Formula	Space group	Case	Theory	Remark	Result
HBr-adsorbed a-InGaZnO₄ (12.0 HBr/nm², initially bare surface)	-	cell area 1.16 nm²	r2SCAN+rVV10	a rebuilt layer, which a real surface needn't reach; from a provisional projection; one patch of a glass that a learned potential made	mean ICOHP per H–O bond, added H with 1 O neighbours -8.89 eV; mean H-O bond order (ICOBI) for added H bonded to 1 O 0.72
gas-phase reaction YCl2(NMe2) → YCl2 + NMe2	-	-	PBE0-D3(BJ)	not checked against measurements	bond dissociation enthalpy, ΔH_298 355.7 kJ mol⁻¹; ΔS_rxn at 298 K and 1 bar 179 J/(mol K)
amorphous In₂O₃ (a-In₂O₃)	-	O atom (bonded to 5 In; to 4 In without the defect; 3.98 Å from the defect) at interstitial H (charge +1; as a hydroxyl; nearest metals In at 2.6 Å, In at 2.6 Å, In at 2.9 Å, In at 3.0 Å and In at 3.2 Å)	LAK on r2SCAN geometries	such values missed their lab check; a learned potential made the glass	¹⁷O quadrupolar coupling constant C_Q -1.81 MHz
dichloro(tetramethylethylenediamine)cobalt adsorbed on bare Cu(111)	-	not dissociated, surface concentration 1.14E14 cm-2	rev-vdW-DF2	partly dissociated, with a bond stretched by over 18%; at best metastable, as a reacted form is lower in r2SCAN+rVV10	shortest Co_ads–Cu_surf bond distance 2.42 Å
a-SiO₂ with a surface OH coverage of 4.1 per nm²	-	reaction O-H* + Ru(PhEt)(Et-chd) → O-Ru(PhEt)(Et-chd·H)* (Ru(PhEt)(Et-chd) = (1-ethyl-1,4-cyclohexadiene)(ethylbenzene)ruthenium) at a full inhibitor layer of butylphosphonic acid (bound by BuPO3H2 + OH* → PC4H10O3* + H2O; 3.4 per nm²), less one molecule per cell,, in-plane cell area 1.45 nm², pressure of the gas 10 Pa	transition-state theory on r2SCAN+rVV10	not checked against measurements; a spectator ligand has slipped on or left its metal; an unconfirmed saddle; one patch of a glass that a learned potential made; the slab has a lower form; with estimated vibrations	log10 A (s⁻¹), reaction from the adsorbed state, 250 °C 13.0; log k (base 10, k in s⁻¹) for the surface reaction from the adsorbed state at 250 °C -4.4
layered hexagonal (held flat) Al0.67Sc0.33N with In on 12.5% of the cation sites	-	stress-free, one quasi-random Al26Sc16In6N48 cell	r2SCAN+rVV10	-	effective coordination number of N 4.4; mean bond length around N 2.042 Å
alpha-aluminum(III) oxide	#167	P(O), charge 0, spin 1/2, about C2 symmetry, nucleus: O with 4 Al at 1.87 to 1.98 Å, 2.76 Å from the atom with the most spin, mean of 2 alike	HSE06 hybrid DFT	-	isotropic ¹⁷O HFCC -45.0 MHz; axial component of the ¹⁷O hyperfine tensor, (A∥ − A_iso)/2 -9.00 MHz; ¹⁷O CQ 2.08 MHz; quadrupole asymmetry parameter 0.52; site spin magnetisation (Voronoi-cell integration) 0.065 electrons; site-projected net spin of s character (PAW sphere) 0.005 electrons
interstitial O₂ in a-InGaZnO with In:Ga:Zn = 4:2:3	-	site beside a cavity, triplet O₂ when q = 0, metal-bonded through only one O, O–In bond length 2.59 Å	r2SCAN meta-GGA	a learned potential made the glass; not checked against measurements, and a related check on crystals missed; one site in one model	trap depth Ec − Et (0/2−) 0.45 eV
4H-carborundum	-	interstitial zinc diffusion, path: the lowest for long-range travel within one plane, charge +2	r2SCAN meta-GGA	a rival form or path lies close; not checked against measurements	migration barrier at a hydrostatic volumetric strain of -1.5% 1.362 eV; migration barrier at a hydrostatic volumetric strain of +1.5% 1.313 eV; migration energy at -2% biaxial strain in the (001) plane 1.139 eV; migration energy at +2% biaxial strain in the (001) plane 1.510 eV; minimum hopping barrier among orientations at ε = -1% under uniaxial stress σ ∥ [100] 1.270 eV; minimum hopping barrier among orientations at ε = +1% under uniaxial stress σ ∥ [100] 1.356 eV
the gas-phase reaction VO(OtBu)3 → VO(OtBu)2 + OtBu	-	-	a collision-limit estimate on CCSD(T)//PBE0-D3(BJ)	not checked against measurements	log10(k∞,max/s⁻¹) at 200 °C -20.6; log10(k∞,max/s⁻¹) at 300 °C -13.1; log10(k∞,max/s⁻¹) at 400 °C -7.8
clean Ru(0001)	-	(cyclopentadienyl)tris(dimethylamido)hafnium adsorbed on a full inhibitor layer of pivalic acid (bound by tBuCOOH → C5H9O2* + ½ H2; 3.8 per nm²), less one molecule per cell,, supercell area of 1.57 nm²	optB88-vdW//r2SCAN+rVV10	not checked against measurements	E_ads of the molecule (negative = bound) -0.95 eV
amorphous Si₃N₄ surface with 4.3 NH₂ nm⁻² and 4.3 NH nm⁻²	-	reaction [C2H2N3]* + Mo(CO)6 → [C2H2N3]Mo(CO)5* + CO at a full inhibitor layer of 1,2,4-triazole (bound by triazole + NH2* → C2H2N3* + NH3; 3.4 per nm²), less one molecule per cell,, in-plane cell area 1.16 nm², pressure of the gas 10 Pa	transition-state theory on r2SCAN+rVV10	not checked against measurements; its edge-sharing tetrahedra may be unusually reactive; one patch of a glass that a learned potential made; the slab has a lower form; with estimated vibrations	log10 of the net turnover frequency in s⁻¹ at 150 °C, neglecting competing reactions -7.7; log10 of the net turnover frequency in s⁻¹ at 250 °C, neglecting competing reactions -6.2; log10 of the net turnover frequency in s⁻¹ at 350 °C, neglecting competing reactions -5.1